First-principles data

1. Sc3In2Al3N8 (space group Cm), Cm order with 67% unlike pairs: revPBE (remark: doubtful: it includes the strain energy of another functional's geometry) energy per atom referenced to the C2/m-ordered phase with 33% unlike pairs 36.99 meV atom⁻¹